Computed values

Ac2O(CN2)2 (space group C2/c)
functional: r2SCAN meta-GGA
hole eff. mass (b direction): 0.85 m0
hole effective mass at 5° from the c* axis: 2.8 m0
effective mass of holes at 5° to the a-axis: 10 m0

SrCa7Mn5Ti3O22 (space group P1)
functional: r²SCAN+U
hole effective mass at 3° from the b axis: 1.6 m0
hole mass 9° off [10−1]: 5.0 m0
hole mass 8° off [101]: 11 m0

SrWON2 (space group P1)
functional: r2SCAN meta-GGA
hole effective mass at 24° from the normal to the bc plane: 0.64 m0
hole effective mass m_h* at 28° from the b* axis: 0.82 m0
hole effective mass along [111]: 38 m0

B2S2O9 (space group C2)
functional: r²SCAN+rVV10
valence-band hole effective mass at an angle of 8° to c: 2.5 m0
hole eff. mass (b direction): 4.8 m0
hole effective mass at 8° from the normal to the bc plane: 5.3 m0

Sr3Ce2ThN6 (space group C2/m)
functional: r2SCAN meta-GGA
effective mass of holes at 15° to the a-axis: 1.0 m0
hole eff. mass (b direction): 1.2 m0
hole effective mass at 15° from the c* axis: 1.6 m0

Fr4HgP2 (space group R-3m)
functional: r²SCAN+rVV10
effective hole mass parallel to the ab plane: 1.1 m0
hole effective mass along [001]: 1.1 m0

Gd2US5 (space group Pnma)
functional: r2SCAN meta-GGA
hole eff. mass (b direction): 1.1 m0
hole effective mass along [001]: 6.8 m0
m_h* (∥ a): 22 m0

TiNb2O7 (space group P1)
functional: r2SCAN meta-GGA
m_h* (∥ a): 4.4 m0

InCrSe3 (space group P21/m)
functional: r²SCAN+rVV10
effective mass of holes along c*: 0.31 m0
hole eff. mass (b direction): 1.5 m0
m_h* (∥ a): 2.7 m0

ZrSe2IBr (space group P-1)
functional: r²SCAN+rVV10
hole mass 9° off [01−1]: 1.1 m0
hole mass 14° off [101]: 1.7 m0
hole mass 18° off [1−1−1]: 7.8 m0

Nd(S2O7)(HSO4) (space group P21/c)
functional: r2SCAN meta-GGA
valence-band hole effective mass at an angle of 6° to c: 7.7 m0
hole eff. mass (b direction): 11 m0
hole effective mass at 6° from the normal to the bc plane: 19 m0

C3H16N6O2S3 (space group C2/c)
functional: r²SCAN+rVV10
hole eff. mass (b direction): 15 m0
m_h* (∥ a): 16 m0